Simulation summary

Crystal, Space group, Theory, Result, experiment
tetragonal MnCoPt₂, P4/mmm, DFT (r2SCAN), largest spin moment within a sphere 3.94 μB, -
tetragonal iron(II) niobate (FeNb₂O₆), P4₂/mnm, r2SCAN+U, largest spin moment within a sphere 3.49 μB; best other order less best altermagnet -5.2 meV per magnetic atom, "FeNb2O6 (Pbcn): ordered moment 3.87 μB (for Fe, 4.2 K)"
orthorhombic AgFeF₄, Pmna, r2SCAN+U, largest spin moment within a sphere 4.02 μB; mean spin splitting in the top 1 eV of filled states 0.035 eV; mean spin splitting in the bottom 1 eV of empty states 0.009 eV; best other order less best altermagnet 0.2 meV per magnetic atom, -
orthorhombic LaCo₂Zn₃, Pmma, DFT (r2SCAN), largest spin moment within a sphere 1.60 μB, -
tetragonal RaYCuFeO₅, P4mm, r2SCAN+U, largest spin moment within a sphere 3.71 μB, -
BaCuF6, P-1, DFT (r2SCAN), largest spin moment within a sphere 0.55 μB, -
orthorhombic BaSr₂MnS₄, Cmcm, r2SCAN+rVV10, largest spin moment within a sphere 4.06 μB, -
tetragonal MoMnAl₂, P4mm, DFT (r2SCAN), largest spin moment within a sphere 0.42 μB, -
monoclinic Fe₄O₃F₅, Pc, r2SCAN+U, largest spin moment within a sphere 3.88 μB; mean spin splitting in the top 1 eV of filled states 0.009 eV; mean spin splitting in the bottom 1 eV of empty states 0.009 eV; best other order less best altermagnet 12 meV per magnetic atom, -
orthorhombic CsFeBP₃O₁₁, Pnma, r2SCAN+U, largest spin moment within a sphere 4.09 μB; mean spin splitting in the top 1 eV of filled states 0.010 eV; mean spin splitting in the bottom 1 eV of empty states 0.00 eV; best other order less best altermagnet 2.6 meV per magnetic atom, -
rhombohedral Na₂CdMnBr₆, R3, r2SCAN+U+rVV10, largest spin moment within a sphere 4.55 μB, -
monoclinic RbPbMnCl₅, C2/c, r2SCAN+U+rVV10, largest spin moment within a sphere 4.34 μB, -